With DFT (r2SCAN), we obtain for monoclinic Zn<sub>3</sub>GeF<sub>8</sub> (Cm, monoclinic) an electrons per atom (filled shells, Zn 3d) of 10, a band centre from the valence band top (filled shells, Zn 3d) of -3.76 eV, an electrons per atom (filled shells, Ge 4s) of 1.7, a band centre from the valence band top (filled shells, Ge 4s) of -3.55 eV, an electrons per atom (filled shells, Ge 4p) of 0.9 and a band centre from the valence band top (filled shells, Ge 4p) of -3.39 eV.
Calculations on CsYIn2I6 (R3) with r2SCAN+rVV10 yield an electrons per atom (filled shells, Cs 5p) of 6.0, a band centre from the valence band top (filled shells, Cs 5p) of -8.65 eV, an electrons per atom (filled shells, Y 4d) of 1.8, an electrons per atom (filled shells, In 5s) of 1.9, a band centre from the valence band top (filled shells, In 5s) of -3.08 eV and an electrons per atom (filled shells, In 5p) of 1.0.
Calculations on tetragonal Ni<sub>5</sub>FeMg<sub>2</sub>B<sub>2</sub> (P4/mbm, tetragonal) with DFT (r2SCAN) yield an electrons per atom (filled shells, Fe 3d) of 6.6, a band centre from the Fermi level (filled shells, Fe 3d) of -3.22 eV, an electrons per atom (filled shells, Ni 3d) of 8.9, a band centre from the Fermi level (filled shells, Ni 3d) of -2.46 eV, an electrons per atom (filled shells, B 2p) of 3.0 and a band centre from the Fermi level (filled shells, B 2p) of -4.57 eV.
Calculations on monoclinic Bi<sub>4</sub>Mg<sub>2</sub>Sr<sub>3</sub> (C2/m, monoclinic) with r2SCAN+rVV10 yield an electrons per atom (filled shells, Bi 6s) of 1.8, a band centre from the Fermi level (filled shells, Bi 6s) of -10.40 eV, an electrons per atom (filled shells, Bi 6p) of 4.6 and a band centre from the Fermi level (filled shells, Bi 6p) of -1.83 eV.
With r2SCAN+rVV10, we obtain for orthorhombic BiRhBaSb (Cmcm, orthorhombic) an electrons per atom (filled shells, Bi 6p) of 3.4, a band centre from the Fermi level (filled shells, Bi 6p) of -3.08 eV, an electrons per atom (filled shells, Sb 5s) of 1.7, a band centre from the Fermi level (filled shells, Sb 5s) of -9.39 eV, an electrons per atom (filled shells, Sb 5p) of 3.8 and a band centre from the Fermi level (filled shells, Sb 5p) of -2.72 eV.
Calculations on kesterite Cu2ZnGeS4 (I-4) with DFT (r2SCAN) yield an electrons per atom (filled shells, Ge 4p) of 2.2, an electrons per atom (filled shells, S 3p) of 4.8 and a band centre from the valence band top (filled shells, S 3p) of -4.24 eV.
Calculations on monoclinic MgTlKBr<sub>4</sub> (P2<sub>1</sub>/m, monoclinic) with r2SCAN+rVV10 yield an electrons per atom (filled shells, K 3p) of 6.0, a band centre from the valence band top (filled shells, K 3p) of -11.95 eV, an electrons per atom (filled shells, Tl 6s) of 2.0, a band centre from the valence band top (filled shells, Tl 6s) of -3.05 eV, an electrons per atom (filled shells, Tl 6p) of 0.8 and an electrons per atom (filled shells, Br 4p) of 5.6.
With r2SCAN+rVV10, we obtain for PtF4 (P2/c) an electrons per atom (filled shells, Pt 5d) of 7.4, a band centre from the valence band top (filled shells, Pt 5d) of -3.64 eV, an electrons per atom (filled shells, F 2p) of 5.5 and a band centre from the valence band top (filled shells, F 2p) of -3.89 eV.
Calculations on monoclinic TiCeBa<sub>2</sub>O<sub>6</sub> (C2/m, monoclinic) with DFT (r2SCAN) yield an electrons per atom (filled shells, Ba 5p) of 5.9, a band centre from the valence band top (filled shells, Ba 5p) of -10.72 eV, an electrons per atom (filled shells, Ce 5d) of 1.6, a band centre from the valence band top (filled shells, Ce 5d) of -2.49 eV, an electrons per atom (filled shells, Ce 4f) of 0.9 and a band centre from the valence band top (filled shells, Ce 4f) of -1.19 eV.
With DFT (r2SCAN), we obtain for tetragonal Gd<sub>2</sub>VO<sub>8</sub>P (I-4m2, tetragonal) an electrons per atom (filled shells, Gd 5d) of 1.1, a band centre from the valence band top (filled shells, Gd 5d) of -2.94 eV, an electrons per atom (filled shells, Gd 4f) of 7.1, a band centre from the valence band top (filled shells, Gd 4f) of -2.11 eV, an electrons per atom (filled shells, V 3d) of 2.9 and a band centre from the valence band top (filled shells, V 3d) of -3.37 eV.
Calculations on monoclinic PaCuBaS<sub>4</sub> (P2<sub>1</sub>/m, monoclinic) with DFT (r2SCAN) yield an electrons per atom (filled shells, Ba 5p) of 6.0, a band centre from the valence band top (filled shells, Ba 5p) of -13.24 eV, an electrons per atom (filled shells, Cu 3d) of 9.6, a band centre from the valence band top (filled shells, Cu 3d) of -2.48 eV, an electrons per atom (filled shells, Pa 6d) of 2.7 and an electrons per atom (filled shells, Pa 5f) of 1.7.
With DFT (r2SCAN), we obtain for tetragonal Sn<sub>4</sub>In<sub>2</sub>PdSr<sub>2</sub> (I4/mmm, tetragonal) an electrons per atom (filled shells, Sn 5s) of 1.6, a band centre from the Fermi level (filled shells, Sn 5s) of -7.14 eV, an electrons per atom (filled shells, Sn 5p) of 2.8 and a band centre from the Fermi level (filled shells, Sn 5p) of -2.75 eV.